Crystal; System; Functional; Remark; E_b of the pristine domain wall (same wall area) [eV]
polar orthorhombic Pca2₁ HfO2 with an O vacancy at the 180° domain wall on (010); with the tetragonal pattern reversed and the polar layers in register, which is locally Pbca, at -2% biaxial strain across the polar axis, charge +2, defect at (0.25, 0.75, 0.25) of the non-polar parent's cell, 3-fold O site, one defect per 52 Å² of wall, wall moving with oxygen crossing the cation plane; HSE06 on r²SCAN+rVV10 geometries; not checked against measurements; 0.831
N on the O sublattice at the 180° domain boundary on (010) in polar orthorhombic HfO2 (Pca2_1, No. 29); with the tetragonal pattern kept and the polar layers in register, at +1% biaxial strain across the polar axis, charge -1, defect at (0.25, 0.75, 0.25) of the non-polar parent's cell, 3-fold O site, one defect per 53 Å² of wall, wall moving with oxygen staying in its cation tetrahedron; LDA on r²SCAN+rVV10 geometries; "not checked against measurements; may be far too low, as this method favours a form midway through the step"; 0.255
La on the Hf sublattice at the 180° domain boundary on (010) in polar orthorhombic HfO2 (Pca2_1, No. 29); with the tetragonal pattern kept and the polar layers in register, at +1% biaxial strain across the polar axis, charge -1, defect at (0, 0, 0) of the non-polar parent's cell, one defect per 53 Å² of wall, wall moving with oxygen staying in its cation tetrahedron; r²SCAN+rVV10; not checked against measurements; 0.315